Calculated properties

Task: estimate the DFT-r2SCAN result for monoclinic CsScS3 in #14.
Answer: magnetic moment 0.00 μ_B/atom

Task: estimate the DFT-r2SCAN result for cubic CaPtBe in #198.
Answer: magnetic moment 0.00 μ_B/atom

Task: estimate the DFT-r2SCAN result for RbAu3Zn4 in P4/mmm.
Answer: magnetic moment 0.00 μ_B/atom

Task: estimate the DFT-r2SCAN result for cubic Ac4PtTl12 in #229.
Answer: magnetic moment 0.00 μ_B/atom

Q: What does DFT-r2SCAN give for cubic MgZrCl6 in #225?
A: The magnetic moment is 0.00 μ_B/atom.

Q: What does r2SCAN+rVV10 give for hexagonal Pt3HgIn2 in #191?
A: The magnetic moment is 0.00 μ_B/atom.

Q: What does r2SCAN+rVV10 give for KAsF6 in P312?
A: The magnetic moment is 0.00 μ_B/atom.

Task: estimate the r2SCAN+rVV10 result for rhombohedral Sb2SeCl in #166.
Answer: magnetic moment 0.00 μ_B/atom